{"compound": "(100) BaGaLiP2 surface", "space_group": "C2/m, no. 12", "system": "21.6 Å thick film", "method": "PBEsol", "ionisation energy [eV]": 3.30}
{"compound": "(010) AsGaIn2P2 surface", "space_group": "Cm, no. 8", "system": "6.1 Å thick film", "method": "SCAN+rVV10", "ionisation energy [eV]": 5.35}
{"compound": "(11-20) BaFeO6Os surface", "space_group": "P312, no. 149", "system": "10.2 Å thick film", "method": "vdW-DF-C09", "remark": "doubtful", "ionisation energy [eV]": 5.12}
{"compound": "Al2Br3P3Si2", "space_group": "P31m, no. 157", "system": "2D slab, 4-layer slab", "method": "LDA", "remark": "doubtful", "ionisation energy [eV]": 6.29}
{"compound": "MgMoO6Te", "space_group": "P2_12_12, no. 18", "system": "2D slab, 1 layer thick", "method": "HISS+SOC", "ionisation energy [eV]": 9.35}
{"compound": "(010) Cd3Mg2STe4 surface", "space_group": "Cm, no. 8", "system": "6.7 Å thick film", "method": "PBEsol", "ionisation energy [eV]": 5.50}
{"compound": "(100) Cd3Se2Te surface", "space_group": "Imm2, no. 44", "system": "13.2 Å thick film", "method": "HSE06", "ionisation energy [eV]": 6.07}
{"compound": "(100) SbSr2 surface", "space_group": "I4/mmm, no. 139", "system": "4.9 Å thick film", "method": "WC", "ionisation energy [eV]": 0.76}
{"compound": "(11-20) As2CdSn2 surface", "space_group": "R-3m, no. 166", "system": "6.1 Å thick film", "method": "r2SCAN", "ionisation energy [eV]": 4.32}
{"compound": "(001) scheelite-type IO4Rb surface", "system": "9.7 Å thick film", "method": "r2SCAN", "ionisation energy [eV]": 8.05}
{"compound": "MgHfO3", "space_group": "R-3", "system": "(10-11) surface, 17.5 Å film", "method": "r²SCAN+D3(BJ)", "ionisation energy [eV]": 6.52}
{"compound": "(10-10) BiNa3Sb2Sr3 surface", "space_group": "P-62m, no. 189", "system": "21.3 Å thick film", "method": "r²SCAN+D4", "ionisation energy [eV]": 2.89}
{"compound": "(11-20) NiO6SrTe surface", "space_group": "P312, no. 149", "system": "10.0 Å thick film", "method": "PBEsol", "remark": "doubtful: the cells may be in different spin or electronic states, so their differences needn't come from the stated change", "ionisation energy [eV]": 5.99}
{"compound": "MgHgS2", "space_group": "R-3m", "system": "(11-20) surface, 3.9 Å film", "method": "HSE06", "ionisation energy [eV]": 6.87}
{"compound": "(010) BaCuSbSe3 surface", "space_group": "P2_1/m, no. 11", "system": "6.2 Å thick film", "method": "HISS", "ionisation energy [eV]": 4.85}
{"compound": "PS3Zn", "space_group": "P-1, no. 2", "system": "2D slab, 2-layer slab", "method": "HISS", "ionisation energy [eV]": 7.45}